Q: What does PET-MAD-S 1.6 (machine-learned potential) give for Si3Ge2C (No. 36)?
A: The E_f is 0.10 eV per atom.

Task: estimate the PBEsol result for Ba3BiAsS8 (No. 156).
Answer: E_f -0.99 eV per atom

Q: What does r²SCAN give for Sr2SeBr2 (No. 166) (remark: doubtful: it includes the strain energy of another functional's geometry)?
A: The E_f is -2.45 eV per atom.

Task: estimate the LDA result for Co3NiO8 (No. 166) (remark: doubtful: it includes the strain energy of another functional's geometry).
Answer: E_f -1.21 eV per atom

Task: estimate the r2SCAN+SOC result for Pd2Sn4Sb (R-3m) (remark: doubtful: it includes the strain energy of another functional's geometry).
Answer: E_f -0.21 eV per atom

Q: What does r²SCAN give for ZnAlNO (No. 29)?
A: The E_f is -1.73 eV per atom.

Task: estimate the r²SCAN result for HfZr4Ag (No. 123).
Answer: E_f -0.01 eV per atom

Task: estimate the PET-OMat-S (machine-learned potential) result for Fe2Co3Pt4 (No. 12).
Answer: E_f -0.14 eV per atom

Task: estimate the SevenNet-l3i5 (machine-learned potential) result for Ti6Al2O (No. 164).
Answer: E_f -0.95 eV per atom

Task: estimate the WC result for Sc4PdIn3 (No. 123).
Answer: E_f -0.61 eV per atom

Q: What does MACE-MPA-0 (machine-learned potential) give for LiGaPb2O6 (P-31m)?
A: The E_f is -1.26 eV per atom.

Q: What does PET-OMAD-S+D3(BJ) (machine-learned potential) give for a 2D slab of In2SeS (No. 44) (1 monolayer)?
A: The E_f is -0.41 eV per atom.

Task: estimate the r²SCAN result for Y3CoTe (No. 11) (remark: doubtful: it includes the strain energy of another functional's geometry).
Answer: E_f -0.67 eV per atom

Q: What does PET-OMat-S (machine-learned potential) give for CoAgAl2 (No. 225)?
A: The E_f is -0.19 eV per atom.

Task: estimate the LDA result for AlGa2Se3 (No. 2).
Answer: E_f -0.60 eV per atom

Task: estimate the LDA result for Ba4SnS5 (No. 87).
Answer: E_f -1.88 eV per atom

Task: estimate the MACE-MPA-0 (machine-learned potential) result for Rb3K2AgSb2 (No. 166).
Answer: E_f -0.40 eV per atom

Task: estimate the rev-vdW-DF2 result for a 2D slab of W2S3Te (No. 12) (1 monolayer).
Answer: E_f -0.64 eV per atom

Q: What does PBEsol give for NbVMo2F12 (No. 139) (remark: not the ground state)?
A: The E_f is -2.44 eV per atom.

Q: What does r²SCAN give for Ti6C3N2 (No. 12)?
A: The E_f is -1.42 eV per atom.

Q: What does rSCAN give for Sc4AlInSi4 (No. 83) (remark: doubtful: it includes the strain energy of another functional's geometry)?
A: The E_f is -0.72 eV per atom.

Task: estimate the PBEsol result for MgLa2Zn (No. 123).
Answer: E_f -0.19 eV per atom

Task: estimate the HSE06 result for Fe6InGaB (No. 174).
Answer: E_f -0.01 eV per atom

Q: What does PBEsol give for Ti3NiPt3Bi4 (No. 8)?
A: The E_f is -0.45 eV per atom.

Q: What does HSE06 give for Sc3PdPt2Sn3 (No. 189) (remark: doubtful: it includes the strain energy of another functional's geometry)?
A: The E_f is -1.12 eV per atom.

Task: estimate the BLYP result for Zr5Se5O3 (No. 8) (remark: doubtful: it includes the strain energy of another functional's geometry).
Answer: E_f -2.04 eV per atom

Q: What does HSE06 give for NiSeS5F2 (No. 1) (remark: doubtful: it includes the strain energy of another functional's geometry)?
A: The E_f is -0.54 eV per atom.

Task: estimate the MACE-MPA-0 (machine-learned potential) result for HfZrCS (No. 160).
Answer: E_f -1.35 eV per atom

Task: estimate the rMS-RPBEl result for Sc2AsSb (No. 123) (remark: doubtful: it includes the strain energy of another functional's geometry).
Answer: E_f -1.13 eV per atom

Q: What does PBEsol give for Cd2Zn3S2Se3 (R3m)?
A: The E_f is -0.65 eV per atom.

Q: What does r²SCAN give for Sn4Ge3C (No. 215)?
A: The E_f is 0.35 eV per atom.

Task: estimate the HSE06 result for Pb6Cd2TeSSe6 (No. 107).
Answer: E_f -0.54 eV per atom